Computed values

## monoclinic ordered In0.125Ga0.375Al0.5Sb (C2)
HSE06 results
mean Sb–neighbor distance (4 nearest neighbors): 2.687 Å

## Zr2WTi2C5 (R-3m), P substituting for C (next to 6 Ti), 1 in 20
OFR2 results
density of states N(E) averaged over approximately E_F ± 0.4 eV: 0.260 states/eV per atom

## monoclinic Sn2Au9Ba3 (C2/m), neutral barium vacancy defect (18-fold site), pure-element reservoirs, 28-atom supercell
HSE06 results
remark: doubtful: it includes the strain energy of another functional's geometry
formation energy: 3.66 eV

## orthorhombic PtSc3C (Imma), neutral scandium vacancy defect (13-fold site), 30-atom supercell
r2SCAN results
remark: doubtful: a label or description may not fit the structure that was computed
density of states N(E) averaged over approximately E_F ± 0.4 eV: 0.709 states/eV per atom

## monoclinic GaYI4 (C2/m), freestanding sheet, 2 layers thick
HISS results
remark: doubtful: the result may have an error that comes from the set-up or the analysis
electron band mass: 0.62 m₀

## Sc2IrO6 (P42/mnm), neutral F interstitial, 36-atom cell, from the pure elements
OFR2 results
remark: doubtful: it includes the strain energy of another functional's geometry
formation energy: -0.82 eV

## NaHgPbSb (F-43m), Bi substituting for Pb, 25% Bi
PBEsol results
remark: doubtful: the moment doesn't fit the electron count, so bands are partly filled on this k-mesh
total spin magnetic moment of the cell: 0.769 μ_B
highest spin magnetic moment among all atomic sites: 0.058 μ_B

## monoclinic ordered MoS1.25Te0.75 (Pm), neutral molybdenum antisite on the tellurium site (site 1 of 3), 24-atom supercell
r²SCAN+D3(BJ)-ATM results
total spin magnetic moment of the cell: 2 μ_B
highest spin magnetic moment among all atomic sites: 1.828 μ_B

## orthorhombic Y3CTe (Cmcm)
HSE06 results
calculated electronic band gap: 0.00 eV

## (110)-oriented tetragonal ZnRuZr2 surface (P4/mmm), d_slab = 4.6 Å
HSE06 results
workfunction: 3.93 eV

## (010)-oriented monoclinic HfSc2Ca3As6 surface (C2/m), d_slab = 11.8 Å
HSE06 results
calculated electronic band gap: 0.95 eV

## (11-20)-oriented rhombohedral AgPdPtB surface (R3m), d_slab = 9.2 Å
BLYP results
density of states N(E) averaged over approximately E_F ± 0.2 eV: 0.318 states/eV per atom

## tetragonal Nb3Se2 (I4/mmm)
rVV10 results
ΔE_f: -0.56 eV per atom

## (010)-oriented monoclinic Y6PSe3S2 surface (C2/m), d_slab = 11.8 Å
PBEsol results
workfunction: 2.70 eV

## (110)-oriented orthorhombic InTiHf3 surface (Cmcm), d_slab = 8.1 Å
r2SCAN results
mean nearest-neighbour distance: 2.901 Å
extent of the slab's atomic coordinates along the surface normal: 7.514 Å
minimum nearest-neighbour distance: 2.824 Å

## (101)-oriented tetragonal ZnPd4Sc5 surface (P4/mmm), d_slab = 9.6 Å
HSE06 results
workfunction: 3.68 eV

## (11-20)-oriented hexagonal ZnPtBa surface (P-6m2), d_slab = 17.5 Å
PBEsol results
workfunction: 2.91 eV

## fluorite-type CoSi2 (Fm-3m)
PBEsol results
density of states N(E) averaged over approximately E_F ± 0.4 eV: 0.351 states/eV per atom

## tetragonal ordered HgSe0.4Te0.6 (I-4m2)
PBEsol results
bulk modulus B_0: 46 GPa

## orthorhombic KCsSiF2Br2Cl2 (F222)
r2SCAN results
remark: doubtful
m_h* (harmonic average over directions): 1.421 m₀

## monoclinic Ni2TiTe3 (P21/m), neutral titanium antisite on the tellurium site (next to 2 Ni and 2 Ti), 24-atom supercell
HSEsol results
density of states N(E) averaged over approximately E_F ± 0.4 eV: 0.480 states/eV per atom

## (110)-oriented pyrite-type GeN2 surface, d_slab = 8.3 Å
HSE06 results
calculated electronic band gap: 0.00 eV

## monoclinic ordered InP0.375As0.625 (Cm), mercury substituting for indium (site 6 of 6), site fraction 1/16
HSE06 results
remark: doubtful: it includes the strain energy of another functional's geometry
substitution energy E_sub: 1.66 eV

## trigonal Rh3MnSc2 (P-3m1)
PBEsol+DMFT results
largest lasting magnetic moment of any d shell in the paramagnetic regime: 3.958 μ_B
largest instantaneous d-electron local moment: 4.059 μ_B

## (11-20)-oriented rhombohedral ordered In0.5Ga0.5F3 surface (R-3), d_slab = 12.9 Å
LDA results
CBM depth below vacuum: 6.86 eV

## (100)-oriented monoclinic Tl2CaBr4 surface (C2/m), d_slab = 12.2 Å
HSE06 results
calculated electronic band gap: 4.33 eV

## (100)-oriented tetragonal SnPt2 surface (I4/mmm), d_slab = 3.9 Å
HSEsol results
calculated electronic band gap: 0.00 eV

## MgYPt4Al2 (R-3m)
BEEF-vdW results
remark: doubtful: it includes the strain energy of another functional's geometry
ΔE_f: -0.98 eV per atom

## Ca2ZnCu11Ge4 (I4/mmm)
PBEsol results
calculated electronic band gap: 0.00 eV

## Y2CI2, hafnium substituting for yttrium in a sheet, site fraction 1/14
r²SCAN+D3(BJ) results
remark: doubtful
total spin magnetic moment of the cell: 0.333 μ_B
highest spin magnetic moment among all atomic sites: 0.012 μ_B

## orthorhombic Pt2NiCo5 (Amm2)
N12 results
density of states N(E) averaged over approximately E_F ± 0.4 eV: 1.194 states/eV per atom
DOS spin polarization near E_F: -63.06 %
highest spin magnetic moment among all atomic sites: 1.685 μ_B

## (11-20)-oriented trigonal Al4Cu2Ni3Pt surface (P3m1), d_slab = 8.0 Å
vdW-DF3-opt2 results
density of states N(E) averaged over approximately E_F ± 0.2 eV: 0.514 states/eV per atom